Simulation summary

At the r2SCAN+rVV10 level, CoMoCl5 (space group P4/n) shows an enthalpy of formation of -1.10 eV/atom.
At the r2SCAN meta-GGA level, GdAsSe (space group P4/nmm) shows a largest atomic magnetic moment of 7.01 μB, a saturation magnetic polarisation Js of 0.00 T, an absolute value of the spin polarization at EF of 0.0 % and an energy by which FM order is favored over the best competing order of -4 meV per magnetic atom.
At the HSE06 hybrid DFT level, the magnesium beryllium oxide MgBeO₂ (space group I4̄2d) shows a calculated band gap of 6.52 eV.
At the r2SCAN meta-GGA level, IrF₇ (iridium heptafluoride) (space group Aea2) shows a theoretical density of 4.57 g/cm³, a ΔE vs. competing phases of 76 meV per atom and a cohesive energy per atom of 3.02 eV/atom.
According to r2SCAN+rVV10, the barium nickel sulfide BaNiS₂ (space group P4/nmm) has a theoretical density of 4.93 g/cm³, a ΔE vs. competing phases of 18 meV per atom, a cohesive energy per atom of 4.78 eV/atom and a density of states at the Fermi level of 0.26 per eV per atom. In the lab, it shows a density of 4.94 g/cm³ (tetragonal, single crystal, directly measured density).
At the DFT (PBE) level, Zr₂BS (space group P6₃/mmc) shows a theoretical density of 5.67 g/cm³, a ΔE vs. competing phases of -14 meV per atom, a cohesive energy per atom of 6.66 eV/atom and a density of states at the Fermi level of 0.46 per eV per atom.
At the HSE06 hybrid DFT level, vacancy-ordered double perovskite cesium tellurium iodide shows a calculated minimum direct energy gap of 2.07 eV.
At the r2SCAN+rVV10 level, SrC₂O₂N₂ (strontium cyanate) (space group P2₁/c) shows a theoretical density of 3.49 g/cm³, a ΔE vs. competing phases of 77 meV per atom and a cohesive energy per atom of 6.00 eV/atom.
According to HSE06 hybrid DFT, LiBaSb (space group P63/mmc) has a calculated band gap of 1.26 eV.
At the r2SCAN meta-GGA level, MgTaO3F (space group Amm2) shows a total magnetic moment per atom of 0.00 μB per atom.
According to HSE06 hybrid DFT, the sodium lithium thallium selenide Na₄LiTlSe₄ (space group I222) has a calculated band gap of 1.91 eV.
At the r2SCAN+rVV10 level, the nickel cobalt oxide NiCo₂O₃ (space group P3̄m1) shows a largest atomic magnetic moment of 2.50 μB, a saturation magnetic polarisation Js of 0.00 T and an energy by which FM order is favored over the best competing order of -129 meV per magnetic atom.
According to r2SCAN meta-GGA, Pd13Te5 (space group I4/m) has a total magnetic moment per atom of 0.00 μB per atom.
According to r2SCAN meta-GGA, Ti₂CN (space group I4₁/amd) (spin polarisation off) has a bulk modulus of 281 GPa.
At the r2SCAN+D4 level, Si₃(NH₃)NH₄Br₇ (space group P1) shows a cell volume per atom of 22.7 Å3/atom.
According to r2SCAN+rVV10, LiBi₂O₅(OH) (space group P1) has a total magnetic moment per atom of 0.00 μB per atom.
At the DFT (PBE) level, the calcium thulium sulfide Ca₃Tm₂S₅ (space group R3̄m) shows a cell volume per atom of 21.7 Å3/atom.
According to r2SCAN meta-GGA, VCoB3 (space group Cmcm) has a shear modulus μ of 223 GPa and an elastic modulus of 539 GPa.
According to HSE06 hybrid DFT, the yttrium zinc indium sulfide YZnInS₄ (space group Imma) has a calculated band gap of 1.47 eV.
At the DFT (PBE) level, V6O13 (space group C2/m) shows a total magnetic moment per atom of 0.21 μB per atom.
At the DFT (PBE) level, the tantalum niobium boride TaNbB₂ (space group I4₁md) shows a cell volume per atom of 11.4 Å3/atom.
According to r2SCAN+U, the cesium vanadium oxide Cs₂VO₃ (space group Cmcm) (remark: the magnetic order is undecided) has a total magnetic moment per atom of 0.17 μB per atom.
According to r2SCAN+U, U₃WO₉(OH)₃ (space group R3) has an enthalpy of formation of -2.56 eV/atom.
According to r2SCAN meta-GGA, KLuP₂S₆ (space group P2₁) has a cell volume per atom of 23.7 Å3/atom.
According to DFT (PBE), AuIO₄ (space group C2/c) has a total magnetic moment per atom of 0.00 μB per atom.
According to r2SCAN meta-GGA, LiPd₂Cu intermetallic (space group Fm3̄m) has a total magnetic moment per atom of 0.00 μB per atom.
According to r2SCAN+rVV10, the copper indium tin selenide CuInSnSe₄ (space group I4̄) has a cell volume per atom of 26.3 Å3/atom.
At the HSE06 hybrid DFT level, the potassium gold sulfide KAu₃S₂ (space group P3̄m1) shows a calculated band gap of 2.31 eV.
According to r2SCAN meta-GGA, Ba2Cu8S7 (space group I-4m2) has an enthalpy of formation of -0.75 eV/atom.
At the DFT (PBEsol) level, ScZr₂CS₂ (space group P6₃mc) shows an enthalpy of formation of -1.57 eV/atom.
According to DFT (PBE), V₆RhGa intermetallic (space group Pm3̄) (spin polarisation off) has a theoretical density of 7.29 g/cm³, a cohesive energy per atom of 5.35 eV/atom and a density of states at the Fermi level of 1.11 per eV per atom.
According to r2SCAN+rVV10, Rb2Co3Se4 (space group Ibam) has an enthalpy of formation of -0.72 eV/atom.